| crystal | symmetry | system | theory | remark | largest single-site spin moment (m_max) [μ_B] |
|---|---|---|---|---|---|
| PaCl4 | I41/amd | (110) surface, 8.8 Å film | HSE06 hybrid DFT | - | 0.934 |
| O5TiV2 (001) surface | Cmcm, no. 63 | t_film = 9.7 Å | HISS | doubtful: the result may have an error that comes from the set-up or the analysis | 1.645 |
| CdOsF6 | R-3 | neutral Cd vacancy, 32-atom cell | r2SCAN+rVV10 | doubtful: differences from other cells or methods may come from unequal k-meshes, smearings or other settings | 1.438 |
| melilite-type Ba2CuGe2O7 | - | - | r2SCAN meta-GGA | - | 0.684 |
| AgTbTe2 (100) surface | P-421m, no. 113 | t_film = 6.9 Å | HSE06 hybrid DFT | not the ground state | 5.929 |
| F6PbRe | R-3, no. 148 | - | BEEF-vdW | - | 2.445 |
| juangodoyite C2CuNa2O6 | - | - | r2SCAN meta-GGA | - | 0.639 |
| As2BaNiV | I-4m2, no. 119 | - | HSE06 hybrid DFT | doubtful | 1.835 |
| Br3Cl3Cs2KMo | Fmm2, no. 42 | - | DFT-LDA | - | 2.343 |
| CrF6Ge2 | P-1, no. 2 | - | rVV10 | - | 3.248 |
| BeTe | F-43m | Si substituting for Te, 1 in 27 | r2SCAN+D3(BJ) | - | 0.422 |
| NiO6RuSr | P312, no. 149 | - | HSE03 | - | 1.266 |
| Cs4O4Ru (100) surface | I4/m, no. 87 | t_film = 8.5 Å | HSE06 hybrid DFT | not the ground state | 1.133 |
| Ca2CrO7P | Cm, no. 8 | - | r2SCAN meta-GGA | - | 0.807 |
| BaMnP2Se8 | P-3, no. 147 | - | EV93 | - | 3.107 |
| LaCo2 | Fd-3m | Al substituting for Co, 1 in 16 | r2SCAN meta-GGA | - | 1.157 |